Crystal  Case  Method  Remark  Sample-to-sample standard deviation of the sum of the lowest formation energy and the long-range migration barrier, charge state +1 [eV]
interstitial H in non-crystalline Ga2O3  E_F − E_CBM = 0, Δμ = 0 with respect to ½H2  HSE06 (relaxed in HSE06)  a learned potential made the glass; the activation energy is too high, to judge by measurements  0.13